## BaLuCuS₂Se (space group Cmcm, No. 63)
vdW-DF2 results
reciprocal of the direction-averaged inverse hole effective mass: 0.580 m_e

## SrMg₂Sb₂O₈ (space group P3̄, No. 147)
GGA-PBEsol results
remark: doubtful
reciprocal of the direction-averaged inverse hole effective mass: 6.119 m_e

## Fe5In2Si (space group Fmmm)
HSE results
remark: not the ground state; doubtful: it includes the strain energy of another functional's geometry
formation energy: 0.4 eV per atom

## UOsB4 (space group Cmmm)
GGA-PBEsol results
lattice constant a: 7.284 Å
unit-cell parameter b: 9.358 Å
unit-cell parameter c: 3.499 Å
density: 13.13 g/cm^3
mean nearest-neighbour distance: 1.963 Å

## Ba₂PtNiZn₆ (space group Fm3̄m, No. 225)
r²SCAN results
lattice constant a: 9.604 Å
density: 6.903 g/cm^3
mean nearest-neighbour distance: 2.552 Å

## ordered Mg₀.₂Zn₀.₈O (space group Immm, No. 71), (001) biaxial strain, ε = -1%
MACE-MPA-0+D3(BJ) (machine-learned potential) results
strain-induced change in total energy: 1.973 meV atom⁻¹
mean in-plane stress (negative in compression): -3.227 GPa

## Sr₂HfSnSe₆ (space group P4mm, No. 99)
LDA results
calculated bandgap: 0.0 eV

## Ca3Co2O6 (space group R-3c)
v2-sregTM results
density of states within about 0.4 eV of the Fermi energy: 0.518 states/eV per atom
electron spin polarization in an energy window around EF: -32.05 %
maximum spin magnetic moment on a single atom: 2.769 μ_B
measured: ordered moment = 5.3 μB (for Co, CoII site, long-period incommensurate structure, moments along c, neutron diffraction)